Calculations on a (100)-oriented surface of cubic ordered Mg0.75Hg0.25S (No. 215) (Hg (out of MgHg) termination above 2 S, from the bulk band edges) with r2SCAN meta-GGA yield an electron affinity of 4.1 eV.
With HSE06 hybrid DFT, we obtain for a (100)-oriented surface of CaSiO3-walstromite (O (out of CaO) termination above O, Ca (out of CaO) and SiO, from the bulk band edges) an electron affinity of 2.0 eV.
With r2SCAN meta-GGA, we obtain for a (110)-oriented surface of monoclinic La2Si2O7 (No. 12) (2 O termination above La, from the bulk band edges) an electron affinity of 0.9 eV.
With r2SCAN meta-GGA, we obtain for a (001)-oriented surface of monoclinic Hg4Ag5P8Cl5 (No. 12) (a half layer of Ag termination above 2 Cl, from the bulk band edges) an electron affinity of 4.9 eV.
With r2SCAN meta-GGA, we obtain for a (0001)-oriented surface of rhombohedral Nb6SrK2Cl18 (No. 148) (a half layer of Sr termination above KCl3, from the bulk band edges) an electron affinity of 3.9 eV.
Calculations on a (010)-oriented surface of orthorhombic ordered Cd0.5Zn0.5S (No. 26) (CdS termination above Zn, from the bulk band edges) with r2SCAN meta-GGA yield an electron affinity of 4.1 eV.
With HSE06 hybrid DFT, we obtain for a (30-1)-oriented surface of monoclinic ordered Cd0.5Zn0.5Se (No. 8) (Se termination above Cd2Zn2Se3, from the bulk band edges) an electron affinity of 4.3 eV.
With r2SCAN meta-GGA, we obtain for the (10-10) surface of 10H-SiC (P3m1) (ending in SiC (out of Si3C3) over Si3C3, from the bulk band edges) an electron affinity of 3.5 eV. When SiC (4H, P63mc) is measured, the electron affinity is 3.7 eV.
With r2SCAN meta-GGA, we obtain for a (100)-oriented surface of orthorhombic ZnRb2H4 (No. 62) (Rb termination above H, from the bulk band edges) an electron affinity of -0.1 eV.
Calculations on a (001)-oriented surface of tetragonal Ca2Sr2As2O (No. 139) (Sr termination above As, from the bulk band edges) with HSE06 hybrid DFT yield an electron affinity of 1.5 eV.
Calculations on a (110)-oriented surface of cubic MnMg6S8 (No. 225) (a half layer of S termination above a half layer of Mg, a half layer of S and Mg2MnS4, from the bulk band edges) with r2SCAN meta-GGA yield an electron affinity of 4.9 eV.
Calculations on the (201) surface of Ca3V2O8 (C2/m) (ending in O over 2 O, from the bulk band edges) with HSE06 hybrid DFT yield an electron affinity of 2.9 eV.
Calculations on a (001)-oriented surface of orthorhombic MgSe2 (No. 58) (a half layer of MgSe2 termination above MgSe2, from the bulk band edges) with r2SCAN meta-GGA yield an electron affinity of 4.0 eV.
Calculations on a (100)-oriented surface of orthorhombic Sr7GeN6 (No. 60) (Sr termination above Sr and N, from the bulk band edges) with HSE06 hybrid DFT yield an electron affinity of -0.1 eV.
With HSE06 hybrid DFT, we obtain for a (110)-oriented surface of tetragonal MgCu2GeSe4 (No. 121) (MgGeSe2 termination above Se, from the bulk band edges) an electron affinity of 4.4 eV.
Calculations on a (100)-oriented surface of orthorhombic CsN3O4 (No. 29) (O termination above Cs and N, from the bulk band edges) with r2SCAN meta-GGA yield an electron affinity of 3.2 eV.
With HSE06 hybrid DFT, we obtain for a (001)-oriented surface of ferrobustamite (FeCa5Si6O18) (Si termination above 2 O, from the bulk band edges) an electron affinity of 1.8 eV.
With HSE06 hybrid DFT, we obtain for the (010) surface of BeAlSiO4(OH) (P21/c) (ending in BeOH over O, from the bulk band edges) an electron affinity of 0.7 eV.
With r2SCAN meta-GGA, we obtain for a (100)-oriented surface of double perovskite LuBa2SbO6 (LuSbO4 termination above O, from the bulk band edges) an electron affinity of 1.4 eV.
Calculations on a (210)-oriented surface of rock-salt CaS (No. 225) (a half layer of CaS termination above CaS, from the bulk band edges) with r2SCAN meta-GGA yield an electron affinity of 2.3 eV.
With HSE06 hybrid DFT, we obtain for a (101)-oriented surface of tetragonal NiK2O2 (No. 139) (K termination above O, from the bulk band edges) an electron affinity of 0.2 eV.
Calculations on a (132)-oriented surface of orthorhombic Be2ZnS3 (No. 43) (Be2ZnS3 termination above Be2ZnS3, from the bulk band edges) with HSE06 hybrid DFT yield an electron affinity of 2.9 eV.
Calculations on a (101)-oriented surface of triclinic Pb2HF10P (No. 2) (Pb termination above F, from the bulk band edges) with r2SCAN+rVV10 yield an electron affinity of 1.5 eV.
With r2SCAN+rVV10, we obtain for the (100) surface of Ba2P7Br (P21/m) (ending in Br over Ba and 2 P, from the bulk band edges) an electron affinity of 3.4 eV.
With HSE06 hybrid DFT, we obtain for a (001)-oriented surface of tetragonal TiCsF4 (No. 129) (a half layer of Cs termination above Cs, from the bulk band edges) an electron affinity of -0.1 eV.
With HSE06 hybrid DFT, we obtain for a (011)-oriented surface of orthorhombic BeSiAsP (No. 24) (a half layer of As termination above Be, from the bulk band edges) an electron affinity of 3.7 eV.
Calculations on a (011)-oriented surface of orthorhombic NiLa2BaO5 (No. 71) (a half layer of Ba termination above O, from the bulk band edges) with HSE06 hybrid DFT yield an electron affinity of 0.1 eV.
With HSE06 hybrid DFT, we obtain for a (111)-oriented surface of monoclinic Al2GaCu3Se6 (No. 5) (3 Cu termination above 3 Se, 3 Cu, 3 Se and 3 Al, from the bulk band edges) an electron affinity of 3.8 eV.
Calculations on a (010)-oriented surface of monoclinic Rh2BaSi9 (No. 15) (a half layer of Si termination above Ba, from the bulk band edges) with r2SCAN meta-GGA yield an electron affinity of 4.3 eV.
Calculations on a (111)-oriented surface of monoclinic Ba2Ta6O21Te2 (No. 12) (O termination above O, Te, O, Ba and O, from the bulk band edges) with HSE06 hybrid DFT yield an electron affinity of 3.8 eV.
Calculations on a (110)-oriented surface of cubic Zn4B6O13 (No. 217) (a half layer of Zn termination above 2 O, from the bulk band edges) with HSE06 hybrid DFT yield an electron affinity of 2.5 eV.
With HSE06 hybrid DFT, we obtain for a (130)-oriented surface of orthorhombic ordered Ba0.25Sr0.75O (No. 65) (a half layer of BaSr termination above O, from the bulk band edges) an electron affinity of -0.7 eV.